According to r²SCAN, Sn at the [1$\bar{2}$10](10$\bar{1}$2) STGB in hcp Ru (tilt axis [1$\bar{2}$10], boundary plane (10$\bar{1}$2)) (one solute atom per 0.69 nm²) (remark: this method missed its lab check) has an E$_{seg}$ at the most favorable segregation site, relative to a substitutional site in bulk Ru (negative if bound) of -0.50 eV.